DFT results

KBi2NbO6 (C2/m) / r²SCAN / calculated smallest direct gap: 3.554 eV
TlIF6 (R-3m) / HSE06 / calculated smallest direct gap: 4.827 eV